DFT (r2SCAN) gives Mo$_3$WTa in Cm, monoclinic a lattice constant a of 13.12 Å, a lattice constant b of 4.494 Å, a lattice constant c of 2.767 Å, a density of 13.42 g/cm³, a mean distance to the nearest neighbour of 2.728 Å and a β of the conventional cell of 98.05 °.

DFT (r2SCAN) gives Ag$_3$Au$_2$Pd$_4$ in C2/m, monoclinic a lattice constant a of 8.801 Å, a lattice constant b of 4.084 Å, a lattice constant c of 8.454 Å, a density of 13.02 g/cm³, a mean distance to the nearest neighbour of 2.805 Å and a β of the conventional cell of 106.3 °.

As measured, NiO (Fm-3m) has a density of 6.67 g/cm³ (slightly nickel-deficient). As measured, NiO (cubic, Fm-3m) has a = 4.2 Å. DFT (PBEsol) predicts that rock-salt NiO (non-spin-polarized) has a lattice constant a of 4.093 Å, a density of 7.235 g/cm³ and a mean distance to the nearest neighbour of 2.047 Å.

In experiments on SnZnCu2S4 (kesterite, I-4) at ambient pressure, the density is 4.564 g/cm³ (300 K, X-ray). hybrid DFT (HSE06) gives SnZnCu$_2$S$_4$ in Pmn2$_1$, orthorhombic (under an applied pressure of 4 GPa) a lattice constant a of 7.524 Å, a lattice constant b of 6.545 Å, a lattice constant c of 6.238 Å, a density of 4.751 g/cm³, a mean distance to the nearest neighbour of 2.295 Å and a shortest distance from Zn to its first shell of neighbours of 2.309 Å.

DFT (r2SCAN) gives Al$_2$Ni$_8$P in Immm, orthorhombic (uniaxial [100] strain of +2.4%) a lattice constant a of 4.096 Å, a lattice constant b of 5.057 Å, a lattice constant c of 12.04 Å, a density of 7.384 g/cm³, a mean distance to the nearest neighbour of 2.297 Å and a shortest distance from P to its first shell of neighbours of 2.116 Å.

DFT (PBEsol) predicts that CrPt4CoP in P4/mmm (remark: doubtful) has a lattice constant a of 3.847 Å, a lattice constant c of 6.647 Å, a density of 15.56 g/cm³ and a mean distance to the nearest neighbour of 2.498 Å.

DFT (r2SCAN) gives Ge$_4$Si$_7$C in P3m1, trigonal ((0001)-plane biaxial strain: -1.5%) a lattice constant a of 3.733 Å, a lattice constant c of 18.76 Å, a density of 3.661 g/cm³, a mean distance to the nearest neighbour of 2.265 Å, a shortest distance from C to its first shell of neighbours of 2.017 Å and a longest distance from C to its first shell of neighbours of 2.222 Å.

DFT (r2SCAN) gives GaAlZr$_6$N$_2$ in Amm2, orthorhombic a lattice constant a of 8.913 Å, a lattice constant b of 3.384 Å, a lattice constant c of 11.49 Å, a density of 6.440 g/cm³ and a mean distance to the nearest neighbour of 2.389 Å.